crystal & system & functional & remark & quadrupole coupling C_Q of ¹⁷O [MHz] & field-gradient asymmetry η \\
\hline
In-Ga-Zn oxide (amorphous, 1:1:2 metal atomic ratio) & O atom (of a hydroxyl; neighbours Zn at 1.96 Å (which has 3 O), Zn at 1.96 Å (4 O), In at 2.44 Å (6 O); H at 0.997 Å; 1.0 Å from the defect) at an O vacancy holding two H (charge +2; as one H on metal and a hydroxyl; the missing O was bonded to 1 In and 3 Zn; nearest metals Zn at 2.0 Å, Zn at 2.0 Å, In at 2.1 Å, Zn at 2.4 Å and Zn at 3.6 Å) & r²SCAN & such values missed their lab check; a learned potential made the glass & -3.98 & 0.13 \\